| crystal | symmetry | functional | remark | energy of mixing from Sr2Zn6In and Ba2Zn6In in the P-3m1 structure [meV/atom] |
|---|---|---|---|---|
| trigonal BaSrZn6In | P3m1, trigonal | HSE06 | doubtful: the cell and its end members may not have kept one structure | 4.193 |